Compound & Space group & System & Theory & Result \\
\hline
TaW2B6 & R-3m & -1.5% uniaxial strain along [11-20] & DFT-HSE06 & softest optical mode frequency at q = 0 (negative if unstable) 100.1 cm^-1 \\
Mg4SSe3 & Pmmm & - & DFT-r2SCAN & volume 19.8 A^3/atom \\